Compound	Symmetry	Functional	Bulk modulus [GPa]
ZnInGaZrN4	Pm	PBEsol	149
VRhSn	F-43m	PBEsol	165
CdZn3O4	R3m	Hartree-Fock	134
SrPb2SnTe4	P4/mmm	PBEsol	42
NbRuSi2	P4/nmm	PBEsol	174
ordered In0.75Al0.25As0.75Sb0.25	Pmm2	PBEsol	54
KNaZnTe2	I-4m2	PET-OMat-S (machine-learned potential)	18
Ta2MoGa	P4/mmm	PET-MAD-S 1.6 (machine-learned potential)	166
GaAlAsBi	P3m1	PBEsol	52
Ag2GeS3	Cc	PET-OMAD-S (machine-learned potential)	60
Ti3InZn2	P4/mmm	PET-OMAD-S (machine-learned potential)	111
MgCdZnSe2S	C2	PBEsol	57